First-principles data

formula & case & functional & remark & increase in s-electron count within the atomic sphere relative to the same atom without the defect \\
\hline
InGaZnO₄ in a low-density amorphous state at 5.24 g/cm³ & In atom (with a share of the trapped electrons; neighbours O at 2.10, 2.20 and 2.29 Å; nearest metal In at 2.74 Å; 4.5 Å from the defect) at interstitial H (charge -1; as a hydroxyl; nearest metals Zn at 2.6 Å, In at 2.7 Å, In at 2.7 Å, Ga at 3.0 Å and Ga at 3.3 Å) & r2SCAN & a learned potential made the glass; metals trap two of the electrons, and in HSE06 such forms are almost never as stable as charge +1; includes a lasting rearrangement of the glass & 0.23 \\